| Compound | System | Functional | Remark | Result |
|---|---|---|---|---|
| chlorinated monoclinic HfO2(-111), with 2.3 terminal Cl and 6.9 bridging Cl per nm² | one impact of a neutral 25 eV Ar atom, incident along the normal, aimed at a point 0.1 Å from the middle of the widest gap between the top atoms, on a line that passes 0.14 Å from O 0.6 Å below the top and 1.89 Å from Hf 0.1 Å below the top, slab at 0 K | PBEsol on r²SCAN geometries | not checked against measurements; one trajectory, not a mean | lasting change in total energy on going from the undisturbed target and free incident particle to the relaxed target plus any departed particles at rest 2.05 eV |
| amorphous SiO2 with 1.4 free OH per nm² | one impact of a neutral 5 eV F atom, incident along the normal, on a line that passes 0.34 Å from O 0.6 Å below the top and 1.46 Å from Si 1.2 Å below the top, slab at 0 K | RPBE on r²SCAN geometries | not checked against measurements; one trajectory, not a mean; a learned potential made the glass | long-term energy change, relaxed F-bearing slab and sputtered species at rest, relative to the intact slab plus the free F projectile -2.18 eV |
| single-layer WS2 | one impact of a neutral 25 eV Ar atom, incidence 0° from the normal, target 0.1 Å from the outermost atom, S, straight path 0.10 Å from S at the top and 1.73 Å from W located 1.6 Å below the top, T_slab = 0 K | r²SCAN+rVV10 on r²SCAN geometries | not checked against measurements; one trajectory, not a mean | lasting change in total energy on going from the undisturbed target and free incident particle to the relaxed target plus any departed particles at rest 7.28 eV |
| initially bare Si(100), with buckled dimers (p(2×2)), after adding 10.2 Cl per nm² | one impact of a neutral 25 eV Xe atom, incident along the normal, on a line that passes 1.55 Å from Cl 0.7 Å below the top and 1.81 Å from Cl 1.9 Å below the top, slab at 0 K | r²SCAN+rVV10 on r²SCAN geometries | not checked against measurements; one trajectory, not a mean | lasting change in total energy on going from the undisturbed target and free incident particle to the relaxed target plus any departed particles at rest 3.01 eV |
| clean Cu(111) dosed with 9.1 Cl atoms per nm² | one impact of a neutral 35 eV Ar atom, normal incidence, aimed 0.1 Å from the middle of the widest gap between the top atoms, path passing 0.09 Å from Cu 0.5 Å below the top and 1.39 Å from Cu 2.5 Å below the top, slab at 0 K | r²SCAN+rVV10 on r²SCAN geometries | not checked against measurements; the adsorbed layer starts crowded, so much of this may come from its strain's release; collision chains can meet their periodic images in this cell; one trajectory, not a mean | lasting change in total energy on going from the undisturbed target and free incident particle to the relaxed target plus any departed particles at rest 2.00 eV |
| isolated graphene monolayer | one impact of a neutral 50 eV Ar atom, normal incidence, impact line 1.10 Å from one top C atom and 1.11 Å from another top C atom, slab at 0 K | RPBE on r²SCAN geometries | not checked against measurements; a longer run might end differently; one trajectory, not a mean | lasting change in total energy on going from the undisturbed target and free incident particle to the relaxed target plus any departed particles at rest 7.69 eV |
| bare amorphous InGaZnO4 | one impact of a neutral 15 eV Ar atom, incident along the normal, aimed at a point 0.1 Å from the middle of the widest gap between the top atoms, on a line that passes 1.13 Å from O 1.8 Å below the top and 1.83 Å from Zn 2.4 Å below the top, slab at 0 K | PBEsol on r²SCAN geometries | not checked against measurements; one trajectory, not a mean; a learned potential made the glass | lasting change in total energy on going from the undisturbed target and free incident particle to the relaxed target plus any departed particles at rest 1.68 eV |
| rearranged form of amorphous Si3N4 with NH2 and NH | one impact of a neutral 25 eV O atom, incident along the normal, on a line that passes 1.12 Å from N 4.2 Å below the top and 0.41 Å from Si 5.2 Å below the top, slab at 0 K | RPBE on r²SCAN geometries | not checked against measurements; one trajectory, not a mean; a learned potential made the glass | long-term energy change, relaxed O-bearing slab and sputtered species at rest, relative to the intact slab plus the free O projectile -1.38 eV |